With TASK, we obtain for an O vacancy with 2 N in place of 2 O beside it near the interface of amorphous HfO2 on amorphous InGa3Zn2O8 (0.7 Å into the amorphous InGa3Zn2O8 from interface 1) (remark: one site in one model; shallow levels aren't counted; the defect moves or rebonds away from this site; includes a wider rearrangement of the stack) a stable defect charge at E$_{F}$ − E$_{V}$ = 0, with E$_{V}$ that of a-InGa$_{3}$Zn$_{2}$O$_{8}$ of 4 e and a q at E$_{F}$ = E$_{CBM}$ of amorphous InGa$_{3}$Zn$_{2}$O$_{8}$ of 0.00 e. With TASK, we obtain for oxygen vacancy near the a-Al$_{2}$O$_{3}$/a-InGa$_{3}$Zn$_{2}$O$_{8}$ interface (distance from interface 1 into the amorphous Al$_{2}$O$_{3}$: 2.0 Å) (remark: one site in one model; shallow levels aren't counted; includes a wider rearrangement of the stack; a lower structure may be missing) a stable defect charge at E$_{F}$ − E$_{V}$ = 0, with E$_{V}$ that of a-InGa$_{3}$Zn$_{2}$O$_{8}$ of 2 e and a q at E$_{F}$ = E$_{CBM}$ of amorphous InGa$_{3}$Zn$_{2}$O$_{8}$ of 0.00 e.